DFT results

## Ti4Fe5Ga(110) (P4/mmm, No. 123), 6.2 Å film
PBEsol results
work function: 4.65 eV

## VCoNi2Si5(010) (Imm2, No. 44), 3.8 Å film
HSE06 results
remark: doubtful: it includes the strain energy of another functional's geometry
surface formation energy: 1.78 J m⁻²

## Hf5RuZn4 (P4/mmm), Zr substituting for Hf (site 1 of 3), 1 in 20
r²SCAN results
substitution energy E_sub: -0.19 eV

## CaCd2 (P63/mmc)
HSE06 results
N(E) within ~0.4 eV of E_F: 0.404 states/eV per atom